a-GaZnO (Ga:Zn = 5:1), O atom (neighbours Ga at 1.84 Å (which has 4 O), Ga at 1.98 Å (5 O), Ga at 2.00 Å (5 O)), no defects, quench #5, broadening = 1 eV, energy calibrated to expt. ZnO peak | r²SCAN with half a core hole (remark: such values missed their lab check; a learned potential made the glass) | photon energy at which the O K-edge absorption cross section first reaches 0.25 Mb: 532.64 eV | center of mass of the O K-edge XAS spectrum between 528 and 548 eV: 539.08 eV | energy position of peak 1 of 2 in the O K-edge X-ray absorption near-edge structure: 534.4 eV | O K-edge absorption peak energy (2nd of 2 peaks): 542.3 eV
amorphous InGaZnO_x (In/Ga/Zn molar ratio 2/1/1), O atom (neighbours Ga at 1.82 Å (which has 4 O), In at 2.07 Å (5 O), In at 2.17 Å (5 O)), no defects, quench #5, broadening = 1 eV, energy calibrated to expt. ZnO peak | r²SCAN with a full core hole (remark: such values missed their lab check; a learned potential made the glass) | photon energy at which the O K-edge absorption cross section first reaches 0.25 Mb: 532.10 eV | center of mass of the O K-edge XAS spectrum between 528 and 548 eV: 538.56 eV | energy position of peak 1 of 2 in the O K-edge X-ray absorption near-edge structure: 536.2 eV | O K-edge absorption peak energy (2nd of 2 peaks): 546.8 eV